Simulation summary

compound & space group & method & remark & result \\
\hline
Cr2IrAu5 & I4/mmm & PBEsol & - & total magnetic moment per atom 0.99 μB/atom \\
CuGaGe2O6 & R3 & HSE06 & doubtful & calculated energy gap 1.16 eV \\